{"formula": "wurtzite AlN", "sg": "P63mc", "case": "Al on N's site, net spin 1 μB at charge +3 and 0 μB at charge +2, in a metastable form at charge +2", "xc": "r²SCAN", "remark": "one charge is never the lowest (negative U); such barriers missed their lab check, and real ones can be far lower", "height of the crossing point above the initial-state minimum in the configuration coordinate diagram, electron capture at q = +3 [eV]": 1.73, "Eb (Marcus), electron capture, q = +3 [eV]": 1.33, "classical hole-capture energy barrier from the crossing of the configuration-coordinate curves, initial charge +2 [eV]": 0.48, "Marcus activation energy for hole capture by the defect in charge state +2 [eV]": 0.41}